Computed values

- HfWN2 in P-6m2, -1.6% uniaxial strain along [0001]: GGA-PBEsol N(E) within ~0.2 eV of EF 0.357 states/eV per atom
- Pt in Fm-3m: r²SCAN+rVV10 N(E) within ~0.2 eV of EF 1.745 states/eV per atom, mean carrier speed at the Fermi energy 4.370 10⁵ m/s
- AlBP2 in Pmma: GGA-PBE (remark: doubtful) N(E) within ~0.2 eV of EF 0.033 states/eV per atom
- YGa₃ in Pm-3m, cubic: LDA N(E) within ~0.2 eV of EF 0.428 states/eV per atom, VRH shear modulus G 45.53 GPa, modulus of elasticity (Hill average) 115.0 GPa, elastic constant C11 142.3 GPa, elastic constant C12 50.26 GPa, elastic constant C44 45.21 GPa
- NaScFe₂O₄ in P4/mmm, tetragonal: r²SCAN N(E) within ~0.2 eV of EF 0.276 states/eV per atom, spin polarization near EF -61.65 %, largest atomic spin magnetic moment 3.283 μ_B
- BaZrFe₄P₄ in C2/m, monoclinic, +1.6% equibiaxial strain in (100): GGA-PBE N(E) within ~0.2 eV of EF 0.640 states/eV per atom, mean in-plane normal stress in the tension-positive convention 4.111 GPa
- Ta₂TiCN₂ in Amm2, orthorhombic: GGA-PBE N(E) within ~0.2 eV of EF 0.490 states/eV per atom
- Pd₃Au₃Sn₂ in Pmm2, orthorhombic: r²SCAN+rVV10 N(E) within ~0.2 eV of EF 0.366 states/eV per atom
- TaCr₂V₂N₅ in R3m, rhombohedral, at 4 gigapascals: GGA-PBE (remark: doubtful) N(E) within ~0.2 eV of EF 0.642 states/eV per atom, spin polarization near EF -6.56 %, largest atomic spin magnetic moment 2.508 μ_B
- AuCuSnBi in P2/m, +0.8% uniaxial strain along [010]: GGA-PBE N(E) within ~0.2 eV of EF 0.403 states/eV per atom, strain-induced change in total energy 0.073 meV atom⁻¹
- LaNiIn₂ in Cmmm, orthorhombic: GGA-PBEsol N(E) within ~0.2 eV of EF 0.710 states/eV per atom
- Pt₂Ru₃ in I4/mmm, tetragonal, fixed Pt₂Ni₃ cell: LDA N(E) within ~0.2 eV of EF 1.035 states/eV per atom